Simulation summary

- L1₂ Al3Sc Σ11 (113)[1-10] symmetric tilt grain boundary with Mg replacing Al, 0.9 solutes per nm² of boundary: r2SCAN meta-GGA (remark: not checked against measurements) minimum E_seg with respect to an equivalent bulk Al3Sc site (negative if bound) -0.16 eV